Calculated properties

1. Ca2AgCd [Fm-3m]: GGA-PBEsol single-crystal elastic constant C44 24.20 GPa, isotropically averaged Drude plasma energy 5.845 eV, orientation-averaged ρλ product 10.68 10⁻¹⁶ Ω m², Hill-averaged Poisson ratio 0.305, longitudinal wave speed c_L in a polycrystal 3.565 km/s, transverse wave speed c_T in a polycrystalline solid 1.888 km/s
2. BaCaMgTe3 [Cmcm], -3% biaxial strain in the (100) plane: r²SCAN softest optical mode frequency at q = 0 (negative if unstable) 29.86 cm-1, mean high-frequency relative permittivity 6.004, n_∞ (orientational average) 2.450
3. YPt2Pd [P4/mmm]: HISS density of electronic states g(E) within roughly 0.2 eV on either side of the Fermi level 0.300 states/eV per atom, mean Fermi velocity ⟨v_F⟩ 7.617 10⁵ m/s
4. Pt3TeSOSe3 [Cm]: r2SCAN+rVV10 formation energy from the elements -0.40 eV atom⁻¹